{"compound": "ZnMnHg₂S₂Se₂", "space_group": "P1", "system": "(001) in-plane biaxial strain of +1.5%", "method": "r²SCAN+rVV10", "net magnetic moment μ [μB/atom]": 0.00}
{"compound": "SnCrO₂", "space_group": "P6₃/mmc", "system": "biaxially strained by +1.5% in the (112̄0) plane, cell otherwise fixed", "method": "TASK", "net magnetic moment μ [μB/atom]": 0.75}
{"compound": "Co₂Nb", "space_group": "Immm", "method": "PBEsol+SOC", "net magnetic moment μ [μB/atom]": 0.50}
{"compound": "antiperovskite tetracobalt nitride", "system": "under uniaxial strain of +2% in the [111] direction, other dimensions fixed", "method": "rSCAN", "net magnetic moment μ [μB/atom]": 1.35}
{"compound": "BaNiZnF6", "space_group": "P312", "method": "WC", "net magnetic moment μ [μB/atom]": 0.22}
{"compound": "iron dioxide", "space_group": "P4₂nm", "system": "under uniaxial strain of -0.8% in the [100] direction", "method": "PBE0", "net magnetic moment μ [μB/atom]": 0.00}
{"compound": "VZrSe₂Te₂", "space_group": "P2/m", "system": "using the ZrHfSe₂Te₂ cell parameters", "method": "M06-SX", "net magnetic moment μ [μB/atom]": 0.25}
{"compound": "gadolinium vanadate", "space_group": "P4/nbm", "system": "under uniaxial strain of -3% in the [110] direction", "method": "r²SCAN", "net magnetic moment μ [μB/atom]": 1.17}